When lanthanum aluminum sulfide (LaAlS3) (space group I-4m2) is calculated with PBE, the atomic volume is 26.3 Å3/atom.
When Zr2GeSiO8 (space group I-4) (biaxially strained by +1.5% in the (110) plane) is calculated with rigid-ion Morse (force field), the atomic volume is 10.4 Å3/atom.